At the r2SCAN+rVV10 level, rock-salt CaTe (Fm-3m) shows a formation energy of -1.93 eV per atom. When it is measured, the formation enthalpy is -63 kcal/mol.

At the r²SCAN level, TlCuIn2Se4 (R3m) shows a formation energy of -0.56 eV per atom.